Relaxed structures from a DFT study of an O dangling bond (backed by one Si) near the interface of SiO2 on Si(110)

They can include metastable forms and reference structures, such as a clean host or a free molecule. Learned potentials proposed many of the starting structures, and made any amorphous part.

A reaction's end (H8O73Si152), relaxed in r2SCAN:
233
Lattice="10.8886 0 0 0 11.5491 0 -0.1241 0.8352 31.0585" pbc="T T T"
Si 1.526 4.095 0.54
Si 1.51 0.321 0.612
Si 7.934 2.161 0.625
Si 7.967 6.085 0.64
Si 2.869 6.046 0.68
Si 1.444 7.901 0.669
Si 2.732 9.871 0.702
Si 6.634 0.212 0.833
Si 2.916 2.203 0.771
Si 6.68 4.135 0.846
Si 8.077 9.93 0.806
Si 6.695 8.039 0.858
Si 9.509 2.201 2.431
Si 0.035 4.116 2.437
Si 9.527 6.042 2.449
Si 0.02 0.299 2.49
Si 0.002 7.96 2.548
Si 9.549 9.91 2.619
Si 4.076 6.042 2.697
Si 3.999 9.886 2.691
Si 5.353 0.25 2.763
Si 4.061 2.208 2.791
Si 5.407 4.122 2.78
Si 5.388 7.996 2.774
Si 8.19 2.196 4.447
Si 1.3 0.282 4.504
Si 1.294 4.127 4.474
Si 8.194 6.043 4.455
Si 1.304 7.965 4.528
Si 6.824 0.271 4.575
Si 2.642 2.207 4.617
Si 6.842 4.122 4.595
Si 2.66 6.045 4.556
Si 6.834 7.971 4.597
Si 2.642 9.898 4.577
Si 8.187 9.9 4.554
Si 9.504 2.196 6.415
Si 10.854 4.126 6.423
Si 9.502 6.051 6.426
Si 5.43 0.276 6.477
Si 10.86 0.275 6.452
Si 4.063 2.203 6.492
Si 5.438 4.123 6.486
Si 4.063 6.043 6.457
Si 5.43 7.97 6.489
Si 10.861 7.969 6.468
Si 4.061 9.898 6.468
Si 9.512 9.897 6.488
Si 8.14 2.198 8.349
Si 1.349 0.273 8.374
Si 6.777 0.273 8.401
Si 2.705 2.201 8.405
Si 1.341 4.124 8.352
Si 6.781 4.123 8.408
Si 2.709 6.046 8.383
Si 8.136 6.052 8.357
Si 1.35 7.97 8.385
Si 6.774 7.973 8.419
Si 2.711 9.896 8.402
Si 8.136 9.897 8.398
Si 4.059 2.198 10.329
Si 9.507 2.195 10.271
Si -0.025 4.127 10.275
Si 5.421 4.123 10.328
Si 4.063 6.049 10.312
Si 9.505 6.053 10.276
Si -0.013 7.972 10.313
Si 5.423 7.974 10.349
Si 4.06 9.896 10.339
Si 9.512 9.893 10.308
Si -0.019 11.819 10.299
Si 5.419 11.821 10.323
Si 2.682 2.197 12.235
Si 8.145 2.193 12.196
Si 1.332 4.131 12.204
Si 6.79 4.125 12.239
Si 2.701 6.052 12.228
Si 8.149 6.054 12.205
Si 8.161 9.895 12.234
Si 1.332 11.814 12.236
Si 6.791 11.81 12.231
Si 1.338 7.975 12.255
Si 6.788 7.983 12.276
Si 2.701 9.898 12.27
Si 4.071 2.181 14.129
Si 9.523 2.19 14.098
Si -0.025 4.122 14.125
Si 4.085 6.067 14.134
Si 9.502 6.059 14.124
Si 5.42 11.82 14.146
Si 5.414 4.111 14.154
Si -0.018 7.975 14.191
Si 5.42 7.992 14.213
Si 4.04 9.902 14.223
Si 9.501 9.89 14.171
Si -0.02 11.814 14.167
Si 8.211 2.196 16.028
Si 1.459 4.103 15.955
Si 8.077 6.049 15.993
Si 2.716 6.063 16.029
Si 2.772 2.162 16.072
Si 6.788 4.092 16.06
Si 8.078 9.906 16.053
Si 1.324 11.847 16.111
Si 6.783 11.853 16.058
Si 1.304 7.967 16.156
Si 6.709 7.986 16.198
Si 2.673 9.898 16.178
Si 9.507 5.936 17.814
Si 9.631 2.325 17.931
Si 0.175 4.183 17.856
Si 4.121 2.181 18.017
Si 5.458 4.109 18.015
Si 4.032 5.981 17.965
Si 10.679 7.965 17.999
Si 9.415 9.962 17.956
Si -0.049 11.819 18.048
Si 5.46 11.797 18.004
Si 5.282 7.938 18.163
Si 3.992 9.976 18.165
O 8.586 2.761 19.137
O 8.593 5.517 19.133
H 3.217 2.188 19.207
O 1.014 4.307 19.288
O 3.097 5.936 19.318
O 6.434 11.709 19.332
O 6.369 4.137 19.4
O 8.529 10.077 19.35
O 0.857 11.607 19.411
O 6.074 7.662 19.603
O 3.135 10.296 19.552
Si 7.955 4.142 19.715
Si 1.9 5.319 20.2
Si 0.274 7.923 20.282
Si 7.433 10.84 20.256
Si 1.769 10.661 20.363
O 1.01 6.547 20.75
O 1.069 9.258 20.754
H 9.837 7.952 20.928
Si 6.091 8.186 21.128
O 6.654 9.703 21.104
O 8.295 4.125 21.27
O 8.101 11.878 21.298
O 2.494 4.522 21.462
O 1.957 11.457 21.748
O 4.607 8.239 21.795
O 6.955 7.203 22.105
O 3.101 2.108 22.357
O 4.956 3.99 22.354
Si 3.36 3.696 22.519
Si 8.734 4.603 22.728
Si 7.711 0.838 22.784
O 6.617 2.019 22.765
O 9.177 6.168 22.797
Si 2.096 0.987 22.944
H 0.929 7.949 23.135
O 9.982 3.733 23.245
Si 8.086 7.273 23.282
H 0.472 7.401 23.338
O 0.721 1.697 23.425
Si 6.09 3.414 23.375
Si 4.427 8.355 23.402
O 8.401 8.867 23.445
O 9.041 1.289 23.554
O 7.375 4.374 23.602
O 7.023 11.177 23.574
O 3.177 9.288 23.779
Si 10.223 2.299 23.965
O 4.112 6.876 24.005
O 5.801 8.949 24.041
O 2.943 4.057 24.053
Si 7.22 9.722 24.199
O 2.716 11.8 24.253
H 0.353 9.292 24.597
O 0.782 10.148 24.659
O 5.348 3.259 24.817
O 7.825 6.848 24.845
Si 2.387 10.298 24.774
Si 3.907 3.797 25.34
Si 3.619 6.697 25.543
O 10.134 2.537 25.573
O 2.015 6.936 25.658
O 7.595 9.928 25.758
O 10.293 7.159 25.919
O 9.078 4.884 26.128
O 4.031 5.231 26.093
Si 8.814 6.479 26.08
H 6.688 0.715 26.285
O 3.266 2.687 26.305
O 2.873 10.041 26.303
O 4.373 7.852 26.372
Si 9.469 3.438 26.742
Si 0.809 7.032 26.726
Si 6.778 10.895 26.788
O 5.316 10.28 26.982
Si 4.076 9.281 27.074
O 8.13 2.798 27.405
O 8.138 7.044 27.431
O 1.376 1.306 27.574
Si 2.652 2.28 27.729
O 0.863 5.761 27.694
O 1.027 8.308 27.679
O 10.479 3.575 28.004
O 7.488 10.874 28.24
O 9.871 12.028 28.352
O 2.179 3.628 28.501
O 9.696 9.424 28.499
O 3.74 1.48 28.627
Si 0.793 4.455 28.617
O 3.853 8.895 28.633
O 7.381 4.952 28.709
Si 0.549 12.123 28.75
Si 7.452 3.353 28.77
Si 7.417 6.551 28.784
O 5.929 2.839 28.852
O 5.907 7.139 28.863
Si 0.371 9.18 28.852
O 1.122 10.615 28.925
Si 8.943 10.805 28.889
Si 4.759 7.99 29.633
Si 4.807 2.053 29.695
O 8.304 2.909 30.09
O 8.296 6.985 30.089
O 0.683 1.336 30.176
O 0.554 4.853 30.167
O 0.487 8.502 30.312
O 3.763 6.989 30.431
O 5.531 0.888 30.549
O 8.866 10.882 30.497
O 5.515 8.992 30.648
H 3.549 10.707 30.618
O 4.013 3.034 30.708
H 5.596 5.032 30.774

A reaction's end (H8O73Si152), relaxed in r2SCAN:
233
Lattice="10.8886 0 0 0 11.5491 0 -0.1241 0.8352 31.0585" pbc="T T T"
Si 1.527 4.095 0.539
Si 1.511 0.32 0.612
Si 7.935 2.16 0.625
Si 7.968 6.085 0.64
Si 2.87 6.046 0.68
Si 1.445 7.901 0.669
Si 2.733 9.871 0.701
Si 6.635 0.211 0.833
Si 2.916 2.203 0.77
Si 6.681 4.135 0.846
Si 8.078 9.93 0.805
Si 6.696 8.038 0.858
Si 9.511 2.2 2.431
Si 0.036 4.116 2.436
Si 9.528 6.042 2.448
Si 0.021 0.299 2.49
Si 0.003 7.96 2.548
Si 9.55 9.91 2.619
Si 4.077 6.042 2.697
Si 4 9.886 2.691
Si 5.354 0.25 2.763
Si 4.062 2.208 2.79
Si 5.408 4.121 2.78
Si 5.389 7.995 2.774
Si 8.191 2.196 4.447
Si 1.301 0.282 4.503
Si 1.295 4.127 4.473
Si 8.196 6.043 4.455
Si 1.305 7.965 4.528
Si 6.825 0.271 4.575
Si 2.644 2.206 4.617
Si 6.843 4.122 4.595
Si 2.661 6.045 4.555
Si 6.835 7.971 4.597
Si 2.643 9.898 4.577
Si 8.188 9.9 4.554
Si 9.505 2.196 6.415
Si 10.855 4.126 6.423
Si 9.503 6.051 6.425
Si 5.431 0.276 6.476
Si 10.861 0.275 6.451
Si 4.064 2.203 6.491
Si 5.439 4.123 6.486
Si 4.065 6.043 6.457
Si -0.027 7.968 6.468
Si 5.431 7.97 6.489
Si 4.062 9.898 6.467
Si 9.513 9.897 6.488
Si 8.141 2.198 8.349
Si 1.35 0.273 8.374
Si 6.779 0.273 8.4
Si 2.707 2.201 8.405
Si 1.342 4.124 8.351
Si 6.783 4.123 8.408
Si 2.711 6.045 8.383
Si 8.137 6.051 8.356
Si 1.351 7.97 8.385
Si 6.775 7.973 8.419
Si 2.712 9.896 8.401
Si 8.138 9.896 8.398
Si 4.06 2.198 10.328
Si 9.509 2.195 10.27
Si -0.024 4.127 10.274
Si 5.422 4.123 10.328
Si 4.064 6.049 10.312
Si 9.506 6.053 10.276
Si -0.011 7.972 10.312
Si 5.424 7.974 10.349
Si 4.062 9.896 10.338
Si 9.514 9.893 10.308
Si -0.017 11.819 10.298
Si 5.42 11.821 10.322
Si 2.683 2.197 12.234
Si 8.146 2.193 12.195
Si 1.334 4.131 12.203
Si 6.792 4.124 12.239
Si 2.702 6.052 12.227
Si 8.15 6.054 12.204
Si 8.162 9.894 12.234
Si 1.334 11.813 12.235
Si 6.792 11.81 12.231
Si 1.339 7.975 12.254
Si 6.789 7.982 12.276
Si 2.703 9.898 12.269
Si 4.072 2.181 14.128
Si 9.524 2.189 14.097
Si -0.024 4.122 14.124
Si 4.086 6.067 14.134
Si 9.504 6.059 14.124
Si 5.422 11.82 14.146
Si 5.415 4.111 14.153
Si -0.016 7.975 14.19
Si 5.422 7.992 14.212
Si 4.042 9.902 14.223
Si 9.502 9.889 14.171
Si -0.018 11.813 14.166
Si 8.212 2.196 16.027
Si 1.46 4.103 15.954
Si 8.079 6.049 15.992
Si 2.717 6.063 16.029
Si 2.773 2.162 16.071
Si 6.789 4.091 16.059
Si 8.08 9.905 16.053
Si 1.325 11.846 16.111
Si 6.784 11.853 16.057
Si 1.305 7.967 16.156
Si 6.71 7.986 16.197
Si 2.674 9.898 16.178
Si 9.508 5.935 17.813
Si 9.633 2.325 17.93
Si 0.177 4.183 17.855
Si 4.122 2.18 18.017
Si 5.46 4.108 18.014
Si 4.034 5.98 17.965
Si 10.68 7.965 17.998
Si 9.416 9.961 17.956
Si -0.048 11.819 18.048
Si 5.461 11.796 18.004
Si 5.283 7.937 18.163
Si 3.993 9.975 18.165
O 8.588 2.76 19.136
O 8.594 5.516 19.132
H 3.219 2.187 19.207
O 1.015 4.308 19.287
O 3.1 5.934 19.318
O 8.531 10.077 19.35
O 6.435 11.708 19.332
O 6.37 4.136 19.399
O 0.858 11.607 19.411
O 6.077 7.662 19.602
O 3.135 10.293 19.552
Si 7.957 4.141 19.714
Si 1.902 5.318 20.2
Si 0.275 7.922 20.281
Si 7.434 10.84 20.255
Si 1.769 10.66 20.363
O 1.013 6.547 20.749
O 1.068 9.258 20.755
H 9.838 7.95 20.927
Si 6.093 8.185 21.127
O 6.656 9.702 21.104
O 8.297 4.123 21.269
O 8.102 11.878 21.298
O 2.495 4.521 21.462
O 1.958 11.456 21.748
O 4.61 8.237 21.794
O 6.958 7.202 22.104
O 3.102 2.107 22.358
O 4.956 3.988 22.354
Si 3.361 3.695 22.519
Si 8.735 4.601 22.728
Si 7.712 0.836 22.784
O 6.617 2.017 22.766
O 9.179 6.167 22.797
Si 2.097 0.985 22.944
H 0.94 7.924 23.135
O 9.982 3.731 23.245
Si 8.088 7.271 23.282
H 0.463 7.396 23.344
O 0.722 1.695 23.426
Si 6.09 3.413 23.374
Si 4.431 8.353 23.402
O 8.403 8.866 23.444
O 9.042 1.288 23.554
O 7.376 4.373 23.601
O 7.024 11.175 23.573
O 3.18 9.286 23.777
Si 10.223 2.297 23.965
O 4.115 6.874 24.004
O 5.804 8.946 24.04
O 2.943 4.056 24.053
Si 7.222 9.72 24.199
O 2.716 11.798 24.253
H 0.363 9.281 24.565
O 0.784 10.139 24.657
O 5.349 3.259 24.817
O 7.826 6.847 24.844
Si 2.388 10.295 24.773
Si 3.908 3.797 25.34
Si 3.62 6.696 25.542
O 10.135 2.535 25.573
O 2.017 6.938 25.657
O 7.597 9.926 25.758
O 10.294 7.157 25.917
O 9.079 4.883 26.127
O 4.031 5.231 26.093
Si 8.815 6.478 26.079
H 6.691 0.715 26.284
O 3.267 2.686 26.305
O 2.874 10.039 26.302
O 4.376 7.851 26.372
Si 9.47 3.437 26.742
Si 0.811 7.032 26.724
Si 6.78 10.894 26.787
O 5.316 10.281 26.979
Si 4.077 9.281 27.073
O 8.131 2.796 27.405
O 8.14 7.043 27.431
O 1.377 1.304 27.573
Si 2.653 2.278 27.729
O 0.867 5.758 27.689
O 1.027 8.306 27.68
O 10.48 3.575 28.004
O 7.489 10.873 28.24
O 9.872 12.027 28.351
O 2.18 3.627 28.501
O 9.697 9.423 28.499
O 3.741 1.479 28.626
Si 0.795 4.455 28.616
O 3.855 8.895 28.632
O 7.382 4.952 28.709
Si 0.549 12.122 28.75
Si 7.454 3.353 28.77
Si 7.418 6.551 28.784
O 5.93 2.838 28.851
O 5.908 7.139 28.863
Si 0.371 9.179 28.852
O 1.123 10.614 28.924
Si 8.943 10.804 28.888
Si 4.76 7.991 29.633
Si 4.808 2.053 29.695
O 8.305 2.909 30.09
O 8.297 6.985 30.088
O 0.683 1.335 30.176
O 0.556 4.854 30.165
O 0.487 8.502 30.313
O 3.765 6.989 30.431
O 5.532 0.887 30.55
O 8.866 10.882 30.496
O 5.517 8.992 30.648
H 3.55 10.706 30.618
O 4.013 3.034 30.707
H 5.597 5.032 30.774

A reaction's end (H8O73Si152), relaxed in r2SCAN:
233
Lattice="10.8886 0 0 0 11.5491 0 -0.1241 0.8352 31.0585" pbc="T T T"
Si 1.528 4.107 0.532
Si 1.514 0.327 0.628
Si 7.929 2.164 0.624
Si 7.961 6.088 0.636
Si 2.869 6.056 0.679
Si 1.438 7.908 0.671
Si 2.73 9.875 0.707
Si 6.63 0.214 0.832
Si 2.916 2.212 0.769
Si 6.675 4.138 0.845
Si 8.062 9.925 0.819
Si 6.681 8.037 0.86
Si 9.506 2.205 2.43
Si 0.033 4.121 2.43
Si 9.522 6.045 2.446
Si 0.016 0.303 2.496
Si -0.003 7.963 2.55
Si 9.544 9.913 2.624
Si 4.071 6.045 2.699
Si 3.997 9.889 2.695
Si 5.349 0.256 2.763
Si 4.059 2.216 2.791
Si 5.406 4.127 2.782
Si 5.381 7.996 2.778
Si 8.188 2.2 4.447
Si 1.296 0.286 4.508
Si 1.288 4.13 4.472
Si 8.193 6.046 4.455
Si 1.3 7.968 4.53
Si 6.821 0.275 4.575
Si 2.639 2.21 4.617
Si 6.84 4.126 4.597
Si 2.655 6.046 4.557
Si 6.832 7.973 4.597
Si 2.638 9.901 4.58
Si 8.184 9.904 4.558
Si 9.501 2.198 6.417
Si 10.851 4.128 6.423
Si 9.5 6.053 6.426
Si 5.427 0.279 6.477
Si 10.857 0.278 6.455
Si 4.06 2.206 6.492
Si 5.436 4.126 6.487
Si 4.06 6.045 6.458
Si 5.428 7.972 6.489
Si 10.858 7.971 6.471
Si 4.058 9.901 6.469
Si 9.509 9.9 6.491
Si 1.347 0.275 8.376
Si 6.775 0.275 8.402
Si 2.704 2.203 8.407
Si 8.137 2.2 8.351
Si 1.339 4.125 8.352
Si 6.779 4.125 8.409
Si 2.707 6.047 8.385
Si 8.134 6.053 8.358
Si 1.349 7.972 8.388
Si 6.772 7.974 8.419
Si 2.709 9.898 8.403
Si 8.134 9.898 8.401
Si 4.057 2.199 10.33
Si 9.505 2.196 10.273
Si -0.027 4.127 10.277
Si 5.42 4.124 10.33
Si 4.061 6.05 10.314
Si 9.504 6.054 10.277
Si -0.014 7.973 10.316
Si 5.421 7.975 10.348
Si 4.059 9.897 10.34
Si 9.511 9.894 10.311
Si -0.021 11.821 10.3
Si 5.418 11.822 10.325
Si 2.681 2.197 12.237
Si 8.144 2.193 12.199
Si 1.331 4.131 12.207
Si 6.789 4.125 12.242
Si 2.699 6.051 12.231
Si 8.148 6.053 12.206
Si 8.16 9.895 12.238
Si 1.331 11.814 12.236
Si 6.79 11.81 12.234
Si 1.336 7.975 12.259
Si 6.787 7.982 12.273
Si 2.7 9.899 12.271
Si 4.071 2.181 14.131
Si 9.522 2.19 14.101
Si -0.025 4.121 14.13
Si 4.083 6.066 14.137
Si 9.502 6.058 14.126
Si 5.42 11.819 14.15
Si 5.413 4.111 14.157
Si -0.019 7.974 14.196
Si 5.418 7.992 14.206
Si 4.039 9.902 14.224
Si 9.5 9.889 14.175
Si -0.021 11.813 14.167
Si 8.211 2.196 16.033
Si 1.459 4.103 15.962
Si 8.075 6.049 15.992
Si 2.717 6.063 16.036
Si 2.771 2.162 16.073
Si 6.785 4.091 16.064
Si 8.079 9.903 16.06
Si 1.326 11.844 16.109
Si 6.784 11.851 16.062
Si 1.302 7.965 16.164
Si 6.707 7.985 16.186
Si 2.674 9.895 16.18
Si 9.501 5.935 17.816
Si 9.633 2.325 17.935
Si 0.173 4.188 17.863
Si 4.119 2.177 18.02
Si 5.455 4.106 18.021
Si 4.031 5.981 17.975
Si 10.682 7.958 18.015
Si 9.417 9.958 17.965
Si -0.048 11.816 18.043
Si 5.458 11.794 18.007
Si 5.293 7.933 18.152
Si 3.996 9.968 18.166
O 8.587 2.756 19.141
O 8.589 5.511 19.134
H 3.213 2.184 19.209
O 0.998 4.332 19.3
O 3.093 5.941 19.327
O 6.433 11.709 19.334
O 6.367 4.13 19.404
O 8.539 10.089 19.362
O 0.862 11.599 19.401
O 6.13 7.663 19.567
O 3.133 10.275 19.553
Si 7.954 4.137 19.718
Si 1.903 5.323 20.218
Si 0.283 7.916 20.301
Si 7.431 10.844 20.262
Si 1.769 10.655 20.359
O 1.034 6.556 20.8
O 1.062 9.261 20.769
H 9.846 7.94 20.947
Si 6.136 8.164 21.099
O 6.655 9.698 21.101
O 8.292 4.123 21.273
O 8.084 11.883 21.313
O 2.501 4.496 21.458
O 1.961 11.465 21.733
O 4.651 8.158 21.76
O 7.025 7.194 22.064
O 3.11 2.093 22.398
O 4.958 3.982 22.367
Si 3.363 3.685 22.531
Si 8.746 4.597 22.729
Si 7.701 0.832 22.804
O 6.591 1.998 22.804
O 9.214 6.156 22.805
Si 2.084 0.971 22.948
O 9.999 3.731 23.233
Si 8.127 7.27 23.268
O 0.71 1.683 23.424
Si 6.09 3.413 23.394
Si 4.481 8.299 23.366
O 8.45 8.863 23.439
O 9.028 1.311 23.557
O 7.388 4.361 23.606
O 7.047 11.155 23.598
O 3.269 9.28 23.722
Si 10.222 2.304 23.966
O 4.132 6.842 23.999
O 5.858 8.884 23.994
O 2.938 4.063 24.058
Si 7.25 9.689 24.197
O 2.653 11.749 24.257
H 0.52 9.01 24.368
O 0.827 9.908 24.513
Si 2.403 10.215 24.716
O 5.346 3.284 24.839
O 7.837 6.851 24.829
Si 3.893 3.802 25.351
Si 3.621 6.699 25.535
O 10.143 2.564 25.571
O 2.019 6.984 25.626
H 10.127 11.053 25.613
O 7.566 9.857 25.771
O 10.298 7.168 25.909
H 9.848 11.622 25.998
O 9.076 4.898 26.126
O 3.994 5.234 26.112
Si 8.817 6.492 26.072
O 3.251 2.679 26.302
O 2.852 9.988 26.261
H 6.734 12.235 26.257
O 4.396 7.848 26.357
Si 9.472 3.456 26.743
Si 0.818 7.048 26.709
Si 6.777 10.869 26.777
O 5.287 10.309 26.959
Si 4.072 9.276 27.052
O 8.136 2.806 27.402
O 8.138 7.051 27.425
O 1.356 1.313 27.588
Si 2.642 2.276 27.731
O 0.901 5.756 27.651
O 1.026 8.305 27.688
O 10.478 3.6 28.006
O 7.478 10.855 28.235
O 9.849 12.047 28.411
O 2.183 3.628 28.503
O 9.695 9.431 28.491
O 3.735 1.477 28.624
Si 0.806 4.472 28.603
O 3.854 8.896 28.615
O 7.373 4.957 28.702
O 5.928 2.837 28.844
Si 7.449 3.358 28.765
Si 7.415 6.557 28.777
Si 0.535 12.131 28.771
O 5.905 7.147 28.857
Si 0.366 9.185 28.852
O 1.114 10.623 28.926
Si 8.928 10.799 28.898
Si 4.755 7.998 29.625
Si 4.805 2.052 29.69
O 8.299 2.918 30.088
O 0.569 4.888 30.149
O 8.291 6.989 30.084
O 0.687 1.345 30.193
O 0.479 8.511 30.316
O 3.758 7 30.426
O 5.531 0.889 30.546
O 8.842 10.849 30.505
O 5.509 8.999 30.644
H 3.544 10.712 30.621
O 4.012 3.033 30.705
H 5.589 5.034 30.774

A reaction's end (H8O73Si152), relaxed in r2SCAN:
233
Lattice="10.8886 0 0 0 11.5491 0 -0.1241 0.8352 31.0585" pbc="T T T"
Si 1.528 4.107 0.532
Si 1.516 0.328 0.628
Si 7.929 2.164 0.625
Si 7.961 6.089 0.636
Si 2.868 6.056 0.68
Si 1.439 7.909 0.67
Si 2.731 9.876 0.708
Si 6.629 0.215 0.833
Si 2.917 2.213 0.77
Si 6.676 4.139 0.846
Si 8.062 9.925 0.819
Si 6.681 8.037 0.859
Si 9.506 2.205 2.431
Si 0.032 4.121 2.431
Si 9.522 6.046 2.446
Si 0.016 0.303 2.496
Si -0.003 7.964 2.55
Si 9.544 9.913 2.624
Si 4.07 6.046 2.7
Si 3.997 9.89 2.696
Si 5.349 0.256 2.764
Si 4.059 2.216 2.792
Si 5.406 4.128 2.783
Si 5.381 7.997 2.778
Si 8.188 2.2 4.448
Si 1.296 0.286 4.508
Si 1.288 4.13 4.472
Si 8.193 6.047 4.456
Si 1.3 7.968 4.53
Si 6.821 0.275 4.576
Si 2.639 2.211 4.618
Si 6.84 4.127 4.597
Si 2.655 6.047 4.558
Si 6.832 7.974 4.598
Si 2.638 9.902 4.58
Si 8.184 9.904 4.559
Si 9.501 2.199 6.418
Si 10.851 4.129 6.424
Si 9.5 6.054 6.427
Si 5.427 0.28 6.478
Si 10.857 0.278 6.456
Si 4.06 2.207 6.493
Si 5.435 4.126 6.488
Si 4.06 6.046 6.459
Si 5.428 7.972 6.489
Si 10.858 7.972 6.471
Si 4.058 9.901 6.47
Si 9.509 9.9 6.492
Si 1.347 0.276 8.377
Si 6.775 0.276 8.403
Si 2.704 2.203 8.407
Si 8.137 2.2 8.352
Si 1.339 4.126 8.353
Si 6.779 4.126 8.41
Si 2.707 6.048 8.386
Si 8.134 6.054 8.358
Si 1.348 7.972 8.388
Si 6.772 7.975 8.419
Si 2.709 9.899 8.404
Si 8.134 9.899 8.402
Si 4.057 2.2 10.331
Si 9.505 2.197 10.273
Si -0.027 4.128 10.277
Si 5.42 4.125 10.331
Si 4.061 6.05 10.315
Si 9.504 6.055 10.278
Si -0.014 7.974 10.317
Si 5.421 7.976 10.349
Si 4.059 9.897 10.341
Si 9.511 9.895 10.312
Si -0.021 11.821 10.301
Si 5.418 11.823 10.326
Si 2.681 2.198 12.238
Si 8.144 2.194 12.2
Si 1.331 4.131 12.207
Si 6.79 4.125 12.242
Si 2.699 6.052 12.232
Si 8.148 6.054 12.207
Si 8.16 9.896 12.238
Si 1.331 11.815 12.237
Si 6.79 11.811 12.235
Si 1.337 7.976 12.259
Si 6.787 7.983 12.274
Si 2.699 9.899 12.272
Si 4.071 2.182 14.132
Si 9.522 2.191 14.102
Si -0.025 4.122 14.13
Si 4.084 6.066 14.138
Si 9.502 6.058 14.127
Si 5.414 4.112 14.158
Si -0.019 7.975 14.197
Si 5.418 7.993 14.206
Si 4.039 9.902 14.224
Si 9.5 9.89 14.176
Si -0.02 11.814 14.168
Si 5.421 11.82 14.15
Si 8.211 2.197 16.034
Si 1.46 4.104 15.963
Si 8.075 6.049 15.993
Si 2.718 6.063 16.036
Si 2.772 2.162 16.075
Si 6.785 4.092 16.065
Si 8.08 9.904 16.06
Si 1.326 11.845 16.11
Si 6.784 11.852 16.063
Si 1.303 7.965 16.164
Si 6.707 7.986 16.186
Si 2.674 9.895 16.181
Si 9.502 5.936 17.816
Si 9.634 2.325 17.936
Si 0.174 4.189 17.863
Si 4.119 2.178 18.021
Si 5.455 4.106 18.023
Si 4.031 5.982 17.976
Si 10.683 7.959 18.014
Si 9.418 9.959 17.965
Si -0.047 11.817 18.045
Si 5.458 11.794 18.009
Si 5.294 7.933 18.152
Si 3.996 9.968 18.168
O 8.587 2.757 19.142
O 8.59 5.512 19.134
H 3.213 2.184 19.21
O 0.999 4.333 19.301
O 3.093 5.943 19.328
O 6.434 11.709 19.335
O 6.368 4.131 19.406
O 8.54 10.09 19.362
O 0.862 11.599 19.403
O 6.131 7.663 19.567
O 3.133 10.274 19.554
Si 7.955 4.137 19.719
Si 1.903 5.324 20.219
Si 0.283 7.916 20.301
Si 7.433 10.845 20.262
Si 1.769 10.654 20.361
O 1.033 6.557 20.801
O 1.061 9.261 20.771
H 9.844 7.94 20.945
Si 6.137 8.165 21.099
O 6.656 9.698 21.101
O 8.296 4.124 21.273
O 8.086 11.884 21.313
O 2.501 4.498 21.459
O 1.961 11.463 21.735
O 4.652 8.159 21.76
O 7.025 7.195 22.065
O 3.108 2.093 22.396
O 4.958 3.982 22.367
Si 3.363 3.685 22.531
Si 8.747 4.598 22.73
Si 7.701 0.832 22.804
O 6.591 1.999 22.803
O 9.214 6.156 22.807
Si 2.084 0.971 22.949
O 10 3.731 23.235
Si 8.127 7.27 23.269
O 0.71 1.681 23.426
Si 6.09 3.413 23.393
Si 4.482 8.3 23.366
O 8.45 8.863 23.44
O 9.027 1.312 23.559
O 7.389 4.361 23.606
O 7.046 11.155 23.597
O 3.27 9.281 23.72
Si 10.222 2.304 23.967
O 4.132 6.843 23.998
O 5.859 8.884 23.995
O 2.938 4.062 24.058
Si 7.251 9.69 24.198
H 0.536 9.012 24.333
O 2.657 11.752 24.258
O 0.832 9.906 24.516
Si 2.407 10.217 24.716
O 5.347 3.284 24.839
O 7.835 6.851 24.829
Si 3.894 3.802 25.351
Si 3.62 6.699 25.534
O 10.143 2.563 25.573
O 2.018 6.983 25.624
H 10.123 11.044 25.615
O 7.567 9.86 25.771
O 10.297 7.165 25.91
H 9.849 11.619 25.996
O 9.072 4.896 26.126
O 3.995 5.234 26.111
Si 8.815 6.491 26.073
O 3.253 2.679 26.302
O 2.856 9.991 26.261
H 6.729 12.235 26.255
O 4.396 7.847 26.356
Si 9.471 3.456 26.743
Si 0.817 7.05 26.708
Si 6.777 10.87 26.778
O 5.29 10.305 26.965
Si 4.073 9.275 27.054
O 8.137 2.804 27.405
O 8.137 7.051 27.426
O 1.357 1.315 27.587
Si 2.643 2.278 27.732
O 0.903 5.761 27.653
O 1.025 8.309 27.685
O 10.479 3.603 28.005
O 7.481 10.861 28.235
O 9.851 12.05 28.412
O 2.183 3.63 28.503
O 9.696 9.434 28.492
O 3.735 1.479 28.625
Si 0.807 4.475 28.603
O 3.852 8.893 28.615
O 7.375 4.957 28.703
O 5.928 2.837 28.846
Si 7.451 3.358 28.767
Si 7.414 6.556 28.777
Si 0.538 12.133 28.772
O 5.904 7.145 28.858
Si 0.368 9.187 28.851
O 1.116 10.624 28.925
Si 8.929 10.802 28.899
Si 4.755 7.996 29.625
Si 4.805 2.054 29.691
O 8.3 2.918 30.09
O 8.291 6.989 30.085
O 0.69 1.347 30.194
O 0.57 4.888 30.15
O 0.482 8.512 30.314
O 3.759 6.999 30.428
O 5.53 0.889 30.547
O 8.843 10.852 30.506
O 5.509 8.998 30.643
H 3.546 10.712 30.622
O 4.012 3.035 30.706
H 5.589 5.035 30.775
